Computed values

According to r2SCAN+rVV10 shifted to the HSE06 gap, Sr2SeS (R-3m) has an ordinary index n_o at 589 nm (E ⊥ c) of 2.21 and a refractive index along the c axis at 589 nm of 2.22.
At the r2SCAN+rVV10 shifted to the HSE06 gap level, CsLuCdTe3 (Cmcm, orthorhombic) shows a refractive index for 589 nm light polarised parallel to the a-axis of 2.85, a refractive index along the b axis at 589 nm of 2.61 and a refractive index along the c axis at 589 nm of 2.87.
At the r2SCAN+rVV10 shifted to the HSE06 gap level, C15H13AgN8O3 (P-1, triclinic) shows a refractive index at 589 nm in a direction 32° from the b axis of 1.71, a refractive index at 589 nm at 56° to the c axis of 1.79 and a refractive index at 589 nm at 35° to the c axis of 1.91.
According to r2SCAN+rVV10 shifted to the HSE06 gap, CsCdAsS3 (P21/c, monoclinic) has a refractive index along a* (λ = 589 nm) of 2.15, a refractive index along the c axis at 589 nm of 2.35 and a refractive index along the b axis at 589 nm of 2.35.
According to r2SCAN shifted to the HSE06 gap+SOC, SrBiCuS3 (P21/m, monoclinic) has a refractive index at 589 nm for light polarized at 22° to a of 3.08, a refractive index along the b axis at 589 nm of 3.23 and a refractive index at 589 nm at 35° to the c axis of 3.42.
At the r2SCAN shifted to the HSE06 gap level, ordered ZnSnAs0.5P1.5 (C2, monoclinic) shows a refractive index at 589 nm at 57° to the c axis of 3.76, a refractive index along the b axis at 589 nm of 3.82 and a refractive index at 589 nm for light polarized at 31° to a of 3.84.
According to r2SCAN+rVV10 shifted to the HSE06 gap, TlSmSiSe4 (P21/m, monoclinic) has a refractive index at 589 nm for light polarized at 36° to a of 2.76, a refractive index along the b axis at 589 nm of 2.79 and a refractive index at 589 nm at 18° to the c axis of 2.85.
At the r2SCAN+rVV10 shifted to the HSE06 gap level, C2H12FFeN6O8S2 (C2/c, monoclinic) shows a refractive index at 589 nm at 22° to the c axis of 1.58, a refractive index along the b axis at 589 nm of 1.69 and a refractive index at 589 nm for light polarized at 30° to a of 1.72.
At the r2SCAN shifted to the HSE06 gap level, Na2PuO4 (Pbam, orthorhombic) shows a refractive index for 589 nm light polarised parallel to the a-axis of 1.89, a refractive index along the b axis at 589 nm of 2.06 and a refractive index along the c axis at 589 nm of 3.37.
According to r2SCAN+rVV10 shifted to the HSE06 gap, C14H17NO5 (P21, monoclinic) has a refractive index along a* (λ = 589 nm) of 1.62, a refractive index along the c axis at 589 nm of 1.72 and a refractive index along the b axis at 589 nm of 1.75.
According to r2SCAN+U shifted to the HSE06 gap, Ba4CaCu2Cr4F28 (C2, monoclinic) has a refractive index along the b axis at 589 nm of 1.06, a refractive index at 589 nm at 39° to the c axis of 1.21 and a refractive index at 589 nm for light polarized at 40° to a of 1.64.
According to r2SCAN+U shifted to the HSE06 gap, K3Ca2UO6 (C2/m, monoclinic) has a refractive index n for 589 nm light polarised normal to (001) of 1.79, a refractive index along the b axis at 589 nm of 1.85 and a refractive index for 589 nm light polarised parallel to the a-axis of 1.85.
According to r2SCAN+rVV10 shifted to the HSE06 gap, BaZrTe3 (Pnma, orthorhombic) has a refractive index for 589 nm light polarised parallel to the a-axis of 3.47, a refractive index along the b axis at 589 nm of 4.74 and a refractive index along the c axis at 589 nm of 3.69.
According to r2SCAN shifted to the HSE06 gap, AgSbSe2F6 (C2/c) has a refractive index at 589 nm at 8° to the c axis of 1.84, a principal refractive index at 589 nm (axis close to the bc-plane normal) of 1.92 and a refractive index along the b axis at 589 nm of 1.93.
According to r2SCAN+U+rVV10 shifted to the HSE06 gap, MnFe2Cl8 (C2/m) has a refractive index along the b axis at 589 nm of 1.86, a refractive index at 589 nm at 18° to the c axis of 2.01 and a refractive index at 589 nm for light polarized at 22° to a of 2.06.
At the r2SCAN+U shifted to the HSE06 gap level, CsAgFeF6 (Pnma) shows a refractive index for 589 nm light polarised parallel to the a-axis of 2.07, a refractive index along the b axis at 589 nm of 1.64 and a refractive index along the c axis at 589 nm of 1.70.
According to r2SCAN+rVV10 shifted to the HSE06 gap, C13H9NO5 (P-1, triclinic) has a refractive index at 589 nm for light polarized at 31° to a of 1.53, a refractive index at 589 nm in a direction 42° from the b axis of 1.92 and a refractive index at 589 nm at 47° to the c axis of 2.17.
According to r2SCAN shifted to the HSE06 gap, Ru(TeO3)2 (P21/c, monoclinic) has a refractive index n for 589 nm light polarised normal to (001) of 2.35, a refractive index along the b axis at 589 nm of 2.38 and a refractive index for 589 nm light polarised parallel to the a-axis of 2.44.
According to r2SCAN+U+rVV10 shifted to the HSE06 gap, ScCrI6 (P-31m) has an ordinary index n_o at 589 nm (E ⊥ c) of 2.64 and a refractive index along the c axis at 589 nm of 2.82.
At the r2SCAN+rVV10 shifted to the HSE06 gap level, Na3Pu2Cl8 (C2/m) shows a refractive index at 589 nm in a direction 39° from the b axis of 1.69, a refractive index at 589 nm at 34° to the c axis of 1.86 and a refractive index at 589 nm for light polarized at 18° to a of 1.87.
According to r2SCAN+rVV10 shifted to the HSE06 gap, C10H7Br2NO2 (P-1) has a refractive index at 589 nm in a direction 26° from the b axis of 1.56, a refractive index at 589 nm for light polarized at 9° to a of 2.00 and a refractive index at 589 nm at 23° to the c axis of 2.13.
At the r2SCAN shifted to the HSE06 gap level, Rb3Ag2MgF9 (P-3m1) shows an ordinary index n_o at 589 nm (E ⊥ c) of 0.15 and a refractive index along the c axis at 589 nm of 0.28.
According to r2SCAN+U+rVV10 shifted to the HSE06 gap, PbMnGe2Cl8 (P-1, triclinic) has a refractive index at 589 nm for light polarized at 30° to a of 2.05, a refractive index at 589 nm in a direction 45° from the b axis of 2.10 and a refractive index at 589 nm at 41° to the c axis of 2.12.
At the r2SCAN shifted to the HSE06 gap level, NaZnHP2O7 (P-1, triclinic) shows a refractive index at 589 nm in a direction 41° from the b axis of 1.61, a refractive index at 589 nm at 10° to the c axis of 1.61 and a refractive index at 589 nm for light polarized at 44° to a of 1.65.
According to r2SCAN shifted to the HSE06 gap, ZrSb(PO4)3 (R3c) has an ordinary index n_o at 589 nm (E ⊥ c) of 1.66 and a refractive index along the c axis at 589 nm of 1.65.
According to r2SCAN+rVV10 shifted to the HSE06 gap, C18H13ClN2O2 (P-1, triclinic) has a refractive index at 589 nm at 45° to the c axis of 1.56, a refractive index at 589 nm at 49° to the c axis of 2.23 and a refractive index at 589 nm in a direction 32° from the b axis of 2.69.
At the r2SCAN+U shifted to the HSE06 gap level, Li2Ni(CO3)2 (P21/c) shows a refractive index at 589 nm at 36° to the c axis of 1.54, a refractive index at 589 nm for light polarized at 13° to a of 1.69 and a refractive index along the b axis at 589 nm of 1.74.
At the r2SCAN shifted to the HSE06 gap level, GdYF6 (P-6, hexagonal) shows an ordinary index n_o at 589 nm (E ⊥ c) of 1.50 and a refractive index along the c axis at 589 nm of 1.52.
At the r2SCAN+rVV10 shifted to the HSE06 gap level, Li3VSe2S2 (Cmm2) shows a refractive index for 589 nm light polarised parallel to the a-axis of 2.34, a refractive index along the b axis at 589 nm of 2.18 and a refractive index along the c axis at 589 nm of 2.25.
According to r2SCAN+rVV10 shifted to the HSE06 gap, RhGeS3 (C2/m) has a refractive index at 589 nm for light polarized at 11° to a of 2.37, a refractive index at 589 nm at 14° to the c axis of 3.34 and a refractive index along the b axis at 589 nm of 3.44.
According to r2SCAN+rVV10 shifted to the HSE06 gap, lanthanum ditelluride (LaTe2) (Immm, orthorhombic) has a refractive index for 589 nm light polarised parallel to the a-axis of 3.08, a refractive index along the b axis at 589 nm of 3.55 and a refractive index along the c axis at 589 nm of 3.19.
According to r2SCAN+rVV10 shifted to the HSE06 gap, NH4HPO3F (P-1, triclinic) has a refractive index at 589 nm for light polarized at 55° to a of 1.49, a refractive index at 589 nm at 23° to the c axis of 1.51 and a refractive index at 589 nm in a direction 42° from the b axis of 1.55.